Computed values

Crystal & Symmetry & Functional & Elastic constant C13 [GPa] & Elastic constant C33 [GPa] & Elastic constant C44 [GPa] & Poisson's ratio (Hill average) & Longitudinal speed of sound in a polycrystal [km/s] & Transverse speed of sound in a polycrystal [km/s] \\
\hline
CdMg3Se2Te2 & R3m, #160 & PBEsol & 29.16 & 68.65 & 11.37 & 0.356 & 3.798 & 1.797 \\
GaCd2AgSe4 & I-42m, #121 & PBEsol & 48.91 & 67.06 & 23.40 & 0.362 & 3.710 & 1.724 \\
KScTe2 & P63/mmc & PBEsol & 19.74 & 56.95 & 19.88 & 0.255 & 3.612 & 2.073 \\
Na3HCl2 & P-3m1, #164 & PBEsol & 14.60 & 42.31 & 16.15 & 0.263 & 4.578 & 2.594 \\